Calculated properties

r²SCAN+SOC predicts that a neutral V_{Al} center (site 2 of 2) in ordered Sc3Ga0.25Al0.75 (P4/mmm, No. 123) (32-site supercell) has a density of electronic states g(E) within roughly 0.4 eV on either side of the Fermi level of 1.429 states/eV per atom.
LDA gives a neutral V_{Ta} center (site 2 of 2) in ordered Ta0.75Nb0.25Co3 (Cmmm, No. 65) (32-site supercell) a density of electronic states g(E) within roughly 0.4 eV on either side of the Fermi level of 1.367 states/eV per atom, a spin polarisation near the Fermi level of -13.39 %, a net spin magnetic moment per cell of 6.243 μ_B and a maximum local spin moment of 0.426 μ_B.